Calculated properties

Within HSE, orthorhombic IrSbSe (space group Pca21, no. 29) is found to have a theoretical minimum direct band gap of 1.99 eV.

orthorhombic CsMn4AsS3 (space group Amm2, no. 38) was studied in r²SCAN, where its V/N equals 28.1 Å³ per atom.

Lu7P3S6 (space group P-31m) (no spin) was studied in r²SCAN, where its theoretical band gap equals 0.65 eV.

Within G0W0 from HSE06, MgCoFe4O8 (space group R3m) is found to have a smallest same-spin direct gap from G0W0 on top of HSE06 of 3.16 eV, a CBM exchange splitting (G0W0, HSE06 starting point) of 0.47 eV, a HSE06+G0W0 band gap of 2.69 eV and a VBM exchange splitting ΔEex (G₀W₀/HSE06) of 1.02 eV.